DFT results

interstitial H near the interface of SiO2 on the polar faces of GaN, 1.6 Å into the amorphous SiO2 from interface 1, the Ga face, (0001), of GaN against SiO2, bonded to 1 O at charge +1, bonded to 1 Ga at charge -1
functional: HSE06
remark: one site in one model; the H stays a proton, with its electrons on the stack's own atoms; this method missed its lab check
A_iso(69Ga) of the atom with the highest spin population, q = 0: 3363.1 MHz